First-principles data

Compound  Symmetry  Case  Functional  Result
Al$_{2}$GaInO$_{6}$  R3  uniaxial [1-100] strain of +1.5%  MACE-MPA-0 (machine-learned potential)  mean atomic volume 10.1 Å³/atom
In$_{2}$BrI  Cm  (001) plane strained biaxially by +2%  LDA  a 15.42 Å; b 4.637 Å; c 12.82 Å; crystallographic density D$_{x}$ 5.738 g/cc; avg. NN distance r$_{NN}$ 3.073 Å; shortest bond length from Br to its first coordination sphere 2.975 Å